Computed values

DFT-r2SCAN gives Ga27SbAs26 in F-43m a modulus of rigidity of 47 GPa and a Young's modulus E of 116 GPa.

DFT-r2SCAN predicts that KTlO2 (potassium thallium oxide) in R-3m has a magnetic moment per atom of 0.00 μ_B/atom.

DFT-HSE06 gives Ca15CrS16 (calcium chromium sulfide) in I4/mmm a calculated VBM–CBM gap of 2.38 eV.

r2SCAN+rVV10 gives Heusler Cu2HfAl a crystal density of 9.54 g/cm3, an energy relative to competing phases of 13 meV/atom, a cohesion energy of 5.03 eV/atom and a total DOS at the Fermi energy of 0.28 per eV per atom.

r2SCAN+rVV10 gives the (1 1 0) surface plane of Li-Rh-In compound Li2RhIn in F-43m a γ_surf of 1.19 J/m².

r2SCAN+rVV10 predicts that the Y2SbSe(1 1 0) surface in P4/mmm has a γ_surf of 0.66 J/m².

DFT-r2SCAN predicts that ThMg2Si2 in P4/mmm has a calculated VBM–CBM gap of 0.00 eV.

the study of a defect (r2SCAN, against HSE06's band edges) gives H in an interstitial position in indium monophosphide a formation energy of interstitial H⁺ with the Fermi level at the valence band maximum of 1.02 eV.

DFT-HSE06 predicts that Ca15PdS16 (calcium palladium sulfide) in Im-3m has a calculated VBM–CBM gap of 1.85 eV.

DFT-r2SCAN gives the (111) surface of CeMg2Ge2 in P4/mmm a vacuum work function of 3.86 eV.

r2SCAN+rVV10 predicts that the Heusler Cu2ZrAl(1 1 1) surface has a γ_surf of 2.14 J/m².

r2SCAN+rVV10 predicts that the (331) surface of ZrCu2Zn in Fm-3m has a vacuum work function of 4.38 eV.

DFT-r2SCAN gives the L21 ScAu2In(2 1 1) surface a vacuum work function of 4.05 eV.

DFT-r2SCAN predicts that the Rh-Cu compound RhCu26 in Fm-3m has a magnetic moment per atom of 0.00 μ_B/atom.

DFT-r2SCAN gives the Th-Mg-Sn compound ThMg2Sn2 in P4/mmm a magnetic moment per atom of 0.00 μ_B/atom.

DFT-r2SCAN gives Mg26FeO27 (magnesium iron oxide) in Fm-3m a volume of 9.3 Å³/atom.

DFT-PBEsol gives Ga27BiAs26 (gallium bismuth arsenide) in F-43m a bulk elastic modulus of 68 GPa.

DFT-r2SCAN gives Zr2Ir2Zn in Immm a formation energy of -0.79 eV/atom.

In the lab, RuB2 (Pmmn) shows a density of 7.567 g/cm³ (X-ray). r2SCAN+rVV10 predicts that orthorhombic ruthenium diboride has a crystal density of 7.60 g/cm3, an energy relative to competing phases of -15 meV/atom, a cohesion energy of 6.72 eV/atom and a total DOS at the Fermi energy of 0.18 per eV per atom.

DFT-r2SCAN gives AcMg2Ga2 in P4/mmm a formation energy of -0.45 eV/atom.

r2SCAN+rVV10 gives the (10-14) surface of Sr2CuO2Cl in R-3m a γ_surf of 0.67 J/m².

r2SCAN+rVV10 predicts that the (11-22) surface of AlB2-type NbB2 in P6/mmm has a γ_surf of 2.34 J/m².

DFT-r2SCAN predicts that zinc blende gallium bismide has a modulus of rigidity of 24.4 GPa and a Young's modulus E of 61.4 GPa.

DFT-r2SCAN predicts that the (1 1 1) surface plane of Sc-Au-Sn compound Sc2Au2Sn in P4/mbm has a vacuum work function of 3.81 eV.